{"formula": "lutetium dodecaboride (001)", "sg": "Fm-3m", "case": "11.1 Å thick", "xc": "DFT (PBEsol)", "work function [eV]": 5.44, "experiment": "LuB12 (phase not stated): work function = 4.3 eV (compact sample, effective value at 1900 K, thermionic emission)"}
{"formula": "Nb5W3", "sg": "P4/mmm", "case": "(110) surface, 4.5 Å film", "xc": "r2SCAN meta-GGA", "work function [eV]": 4.49}
{"formula": "Ti2PdN", "sg": "R-3m", "case": "(11-20) surface, 8.8 Å film", "xc": "DFT (PBEsol)", "work function [eV]": 3.53}
{"formula": "half-Heusler ScPtSn (110)", "case": "4.5 Å thick", "xc": "DFT (PBEsol)", "work function [eV]": 4.04}
{"formula": "La2AlSi", "sg": "Pmc21", "case": "(010) surface, 12.1 Å film", "xc": "r²SCAN+rVV10+SOC", "work function [eV]": 3.39}
{"formula": "HfNbCSn (11-20)", "sg": "P-3m1", "case": "4.9 Å thick", "xc": "HSE06 hybrid DFT", "work function [eV]": 3.49}
{"formula": "LiTl (110)", "sg": "Pm-3m", "case": "16.9 Å thick", "xc": "HISS", "work function [eV]": 3.61}
{"formula": "Ti3TaSn2 (10-10)", "sg": "P-3m1", "case": "8.1 Å thick", "xc": "EV93", "work function [eV]": 3.76}
{"formula": "IrRh3 (100)", "sg": "I4/mmm", "case": "9.5 Å thick", "xc": "HSE06 hybrid DFT", "work function [eV]": 5.33}
{"formula": "Y2CoAl4Ge2", "case": "(001)-oriented film, film thickness ~10 Å, plane indexed on the ordered lattice, La replacing the outermost Y atoms", "xc": "AM05", "remark": "doubtful", "work function [eV]": 0.99}
{"formula": "Co4Pt5Cu (110)", "sg": "P4/mmm", "case": "7.6 Å thick", "xc": "DFT (PBEsol)", "work function [eV]": 5.22}
{"formula": "Ti2Ni2Al (100)", "sg": "P4/mbm", "case": "10.1 Å thick", "xc": "r2SCAN meta-GGA", "work function [eV]": 3.84}